Simulation summary

With DFT-PBE, we obtain for ordered CsPbCl1.5I1.5 [Pmmm, no. 47] an average electron effective mass of 0.19 m0.

With DFT-PBEsol, we obtain for Li2PbO2 [P212121] an average electron effective mass of 0.47 m0.

With PBE+D3, we obtain for ordered Ge0.5Si0.5C [P-4m2, no. 115] (-2.25% equibiaxial strain in (001)) an average electron effective mass of 0.29 m0.

Calculations on ordered PbSn0.5Ge0.5F4 [P4mm, no. 99] with mBJ yield an average electron effective mass of 0.75 m0.